Simulation summary

Compound & Case & Theory & Remark & Result \\
\hline
gaseous CoH(OC6H5)Cp(CO) & - & ωB97X-D3(BJ) & - & electric dipole moment 5.30 D \\
isolated neutral B–Nb diatomic system & for the lowest state found, signed by the polarity of the niobium end & scalar-relativistic r2SCAN & - & electric dipole moment μ(r = 0.9 Å) 3.88 D; electric dipole moment μ(r = 1 Å) 4.34 D; electric dipole moment μ(r = 1.1 Å) 3.32 D; electric dipole moment μ(r = 1.2 Å) 4.31 D; electric dipole moment μ(r = 1.3 Å) 4.70 D; electric dipole moment μ(r = 1.4 Å) 4.82 D \\
gaseous BH3(OH2) & name: aquatrihydridoboron & ωB97M-V without VV10//ωB97X-D3(BJ) & - & electric dipole moment 4.33 D \\
isolated neutral He–Na diatomic system & for the lowest state found, signed by the polarity of the sodium end & scalar-relativistic r2SCAN & - & electric dipole moment μ(r = 2 Å) -2.33 D; electric dipole moment μ(r = 2.2 Å) -2.03 D; electric dipole moment μ(r = 2.4 Å) -1.71 D; electric dipole moment μ(r = 2.6 Å) -1.39 D; electric dipole moment μ(r = 2.8 Å) -1.11 D; electric dipole moment μ(r = 3 Å) -0.86 D \\
an isolated pair of neutral H and Ne atoms & lowest electronic state found, positive if the Ne end is positive & scalar-relativistic r2SCAN & - & electric dipole moment μ(r = 2 Å) 0.22 D; electric dipole moment μ(r = 2.2 Å) 0.13 D; electric dipole moment μ(r = 2.4 Å) 0.07 D \\
isolated neutral C–Au diatomic system & for the lowest state found, signed by the polarity of the gold end & scalar-relativistic r2SCAN & - & electric dipole moment μ(r = 0.5 Å) -2.00 D; electric dipole moment μ(r = 0.6 Å) -1.48 D; electric dipole moment μ(r = 0.7 Å) -3.31 D; electric dipole moment μ(r = 0.8 Å) -2.48 D; electric dipole moment μ(r = 0.9 Å) -1.82 D; electric dipole moment μ(r = 1 Å) -1.16 D \\
gaseous Al(NMe2)2 & name: bis(dimethylamido)aluminium & ωB97M-V without VV10//ωB97X-D3(BJ) & - & electric dipole moment 0.35 D \\
gaseous CoCp(C2H4)2 & name: (cyclopentadienyl)bis(ethylene)cobalt & ωB97M-V without VV10//ωB97X-D3(BJ) & - & electric dipole moment 0.49 D \\
isolated neutral Br–Zr diatomic system & for the lowest state found, signed by the polarity of the zirconium end & scalar-relativistic r2SCAN & - & electric dipole moment μ(r = 0.3 Å) -2.82 D; electric dipole moment μ(r = 0.35 Å) 0.63 D; electric dipole moment μ(r = 0.4 Å) 0.63 D; electric dipole moment μ(r = 0.45 Å) -1.12 D; electric dipole moment μ(r = 0.5 Å) -0.83 D; electric dipole moment μ(r = 0.6 Å) -1.33 D \\
isolated neutral S–Zr diatomic system & for the lowest state found, signed by the polarity of the zirconium end & scalar-relativistic r2SCAN & - & electric dipole moment μ(r = 1.8 Å) 3.09 D; electric dipole moment μ(r = 2 Å) 4.23 D \\
gaseous TiCpMe2 & name: (cyclopentadienyl)dimethyltitanium & ωB97M-V without VV10//ωB97X-D3(BJ) & - & electric dipole moment 1.19 D \\
isolated neutral Ta–Pt diatomic system & for the lowest state found, signed by the polarity of the platinum end & scalar-relativistic r2SCAN & - & electric dipole moment μ(r = 1 Å) -1.88 D; electric dipole moment μ(r = 1.1 Å) -2.02 D; electric dipole moment μ(r = 1.2 Å) -1.43 D; electric dipole moment μ(r = 1.3 Å) -1.62 D; electric dipole moment μ(r = 1.4 Å) -0.52 D; electric dipole moment μ(r = 1.5 Å) 0.11 D \\
an isolated pair of neutral Ne and K atoms & lowest electronic state found, positive if the K end is positive & scalar-relativistic r2SCAN & - & electric dipole moment μ(r = 1.5 Å) -0.50 D; electric dipole moment μ(r = 1.6 Å) -0.73 D; electric dipole moment μ(r = 1.8 Å) -1.11 D; electric dipole moment μ(r = 2 Å) -1.37 D; electric dipole moment μ(r = 2.2 Å) -1.49 D; electric dipole moment μ(r = 2.4 Å) -1.50 D \\
gaseous Ge(NH2)(NMe2)3 & - & PBE0-D3(BJ) & - & molecular dipole moment 0.56 D; highest occupied molecular orbital (HOMO) energy -5.75 eV; computed HOMO-LUMO energy gap 5.45 eV; E_ZPVE 717.5 kJ mol⁻¹; standard-state entropy at 298 K 534 J/(mol K); harmonic ν̃ of the most intense IR band 2958 1/cm \\
gaseous RuO3(OOSi(OSiH3)3)(OH) & - & ωB97X-D3(BJ) & a species has a lower, rearranged form & electric dipole moment 1.53 D \\
gaseous SiH3(GeH3) & - & PBE0-D3(BJ) & - & molecular dipole moment 0.09 D; highest occupied molecular orbital (HOMO) energy -8.28 eV; computed HOMO-LUMO energy gap 7.96 eV; E_ZPVE 124.5 kJ mol⁻¹; standard-state entropy at 298 K 292 J/(mol K); harmonic ν̃ of the most intense IR band 784 1/cm \\